Computed values

Ga_Si defect near the interface of Si₃N₄ with the polar faces of GaN, 0.8 Å into the amorphous Si3N4 from interface 2, the N face, (000-1), of GaN against Si3N4, at a site bonded to 4 N | HISS (remark: one site in one model; the same calculation in HSE06 missed its lab check) | ε(0/-1) − E_VBM, GaN: 1.20 eV
nitrogen vacancy near the Al₂SiO₅/GaN(0001) interface, depth 1.5 Å in the GaN, Ga-polar (0001) face against Al₂SiO₅, interface 1 | HISS (remark: one site in one model; a metastable level in HSE06; the same calculation in HSE06 missed its lab check) | ε(0/-1) − E_VBM, GaN: 3.26 eV
N vacancy with added H near the Al₂O₃/GaN(0001) interface, depth 1.5 Å in the GaN, Ga-polar (0001) face against Al₂O₃, interface 1 | HSE06 (remark: one site in one model; one charge is only metastable; the passivant doesn't stay bonded at the defect; includes a wider rearrangement of the stack; its depth differs with its charge; this method missed its lab check) | ε(+2/+1) − E_VBM, GaN: 3.54 eV
O vacancy with added F near the interface of SiO₂ on the polar faces of GaN, 1.4 Å from the N-face GaN (0001̄) interface (interface 2) into the amorphous SiO₂ | TASK (remark: one site in one model; one charge is only metastable; the same calculation in HSE06 missed its lab check) | ε(+1/0) − E_VBM, GaN: 3.57 eV
oxygen vacancy near the HfO₂/GaN(0001) interface, Ga-face (0001) GaN/a-HfO₂ interface 1, site 3.7 Å into the HfO₂, bonded to 3 Hf | TASK (remark: one site in one model; one charge is only metastable; the glass itself may hold the carrier; not converged with the cell's size; the same calculation in HSE06 missed its lab check) | ε(+1/0) − E_VBM, GaN: 3.72 eV
Si on Ga's site with added H near the interface of pseudomorphic Al0.25Ga0.75N on GaN(0001), 4.2 Å into the Al0.25Ga0.75N from interface 1, the Ga face, (0001), of GaN against Al0.25Ga0.75N | TASK (remark: one site in one model; the passivant doesn't stay bonded at the defect; its depth differs with its charge; the same calculation in HSE06 missed its lab check) | ε(+2/0) − E_VBM, GaN: 2.03 eV